Simulation summary

With scalar-relativistic PBE0, we obtain for the Zr–Tc pair (neutral atoms, isolated) (lowest electronic state obtained, classical binary collision, repulsive part of the potential only, energy in the centre-of-mass frame) (remark: not checked against measurements) a transport cross section at 100 eV of 4.36 Å², a transport cross section at 300 eV of 2.97 Å², a transport cross section at 1000 eV of 1.72 Å² and a transport cross section at 3000 eV of 0.903 Å².